RhYLa2 in #62
functional: r2SCAN meta-GGA
average volume per atom: 30.3 Å³ per atom

RhCdCsF6 in #74
functional: r2SCAN meta-GGA
shortest Rh–F bond length: 1.97 Å
shortest Cd–F bond length: 2.18 Å
shortest Cs–F bond length: 3.13 Å